| compound | case | functional | remark | result |
|---|---|---|---|---|
| aqueous Ge-Se scission with OH⁻ as the etching species (GeH₂(OH)-SeGeH₃ cluster for GeSe) | 3 additional explicit water molecules, 1 M etchant, direct pathway without adduct formation | r2SCAN-D4/SMD//B3LYP-D4 | this method missed its lab check; the change with temperature is unreliable | log10 of the per-bond transition state theory rate in s⁻¹ at 80 °C in 1 M etchant 6.5 |
| Ge | lithium-vacancy pair (Liᵢ–V_{Ge}), net spin moment: 1 μB for charge -2, 0 μB for charge -3 | DD-r2SCAN | - | E(2-/3-) - E_VBM 0.47 eV; E_CBM - E(2-/3-) 0.24 eV |
| transition state for protolytic elimination of HI from NbI₅ + CH₃CH(CH₃)OH to form Nb(CH₃CH(CH₃)O)I4 in the gas phase | on the singlet potential energy surface | ωB97X-D3(BJ) | - | Nb-I distance (breaking bond) 3.06 Å; MBO(Nb–I) for the breaking bond 0.60; H-O distance (breaking bond) 1.41 Å; MBO(H–O) for the breaking bond 0.19; Nb···O separation in the nascent bond 1.95 Å; Mayer's bond order for the nascent niobium-oxygen bond 0.79 |
| Pd/1T-ZrS₂ monolayer (single adatom) | - | r2SCAN+rVV10 | this method missed its lab check on metal adatoms | adatom adsorption energy E_ads (gas-phase atom as zero, negative if bound) -3.948 eV |
| elementary step Al(CH₃)₂Cl* → Al(CH₃)₂* + Cl* on CoAl(110) (Al/Co termination) precovered with 6.6 Cl nm⁻² | simulation cell of 0.91 nm² in the surface plane | optB88-vdW//rev-vdW-DF2 | the same calculation in rev-vdW-DF2 missed its lab check on clean surfaces' barriers; an adsorbed state may be short-lived; the program warned about an electronic state; the layer rearranges into a higher form than its reference, and a lower one may exist; no saddle, and the path may rise further | E_max(proposed path) − E(adsorbed reactant) 0.44 eV |
| amorphous In-Ga-Zn-O (In:Ga:Zn = 3:1:2) | In atom (with a share of the trapped electrons; neighbours O at 2.16, 2.30, 2.44, 2.47 and 2.56 Å; nearest metal Zn at 2.69 Å; 1.86 Å from the defect) at an O vacancy holding one H (charge -1; as H on metal; the missing O was bonded to 1 In and 2 Zn; nearest metals Zn at 1.8 Å, In at 1.9 Å, Zn at 1.9 Å, In at 3.1 Å and Ga at 3.5 Å) | HSE06 ΔSCF on r2SCAN geometries | not checked against measurements; a learned potential made the glass; it may ionize in a larger cell; metals trap two of the electrons, and in HSE06 such forms are almost never as stable as charge +1; without the cell's charged background, about 0.2 eV higher per unit of positive charge | In 3d core-level binding energy shift relative to the In average in the defect-free film -0.50 eV |
| aqueous cleavage of the Si-Si bond of SiF3-SiH2CH3 (a cluster model of carbon-doped silicon) by water | extra explicit H2O: 3, medium: pure water, mechanism: associative | ωB97M-V/SMD//B3LYP-D4 | this method missed its lab check; a structure keeps a stray imaginary mode | relative electronic energy of the product complex (separated reactants set to zero) -138.0 kJ/mol |
| a shorted capacitor of wurtzite Ga0.67Sc0.33N (0001) between Al-ended NiAl(001) electrodes | 8 cation planes thick, ordered alloy with zigzag chains of the rarer cation, CsCl-type NiAl strained to fit the film, abrupt single-domain model, at the interface that the polarization points away from | r2SCAN+rVV10 | not checked against measurements | interlayer spacing between the last cation layer of the film and the first electrode layer 2.54 Å; buckling Δz of the first electrode plane 0.48 Å; σ_Bader (electrode half next to the interface) 6.95 e/nm²; mean Bader charge q_Bader of the film's outermost N -1.88 e; greatest out-of-plane protrusion of the film's N atoms past its interfacial cation layer 0.75 Å |